TaSbO₄ [P2₁/c, monoclinic] by Meep, on r²SCAN with the gap of HSE06 => efficiency of one zone of a flat lens at a wavelength of 365 nm 77 %
monoclinic HfO₂ [P2₁/c, monoclinic] by Meep, on r²SCAN with the gap of HSE06 => efficiency of one zone of a flat lens at a wavelength of 365 nm 66 %
Li₂Ti₄O₉ [P3̄c1, trigonal], gap: G0W0, wavelength: 365, pitch: 164, height: 292 by Meep, on r²SCAN with the gap of G0W0 from r²SCAN => efficiency of one zone of a flat lens at a wavelength of 365 nm 77 %
Hf2ON2 [P-3c1] by Meep, on r²SCAN with the gap of HSE06 => efficiency of one zone of a flat lens at a wavelength of 365 nm 90 %
Ca₃Ta₄O₁₂F₂ [R3̄m, rhombohedral] by Meep, on r²SCAN with the gap of HSE06 => efficiency of one zone of a flat lens at a wavelength of 365 nm 61 %
ordered Hf₀.₅Ti₀.₅O₂ [P2/c, monoclinic] by Meep, on r²SCAN with the gap of HSE06 => efficiency of one zone of a flat lens at a wavelength of 365 nm 77 %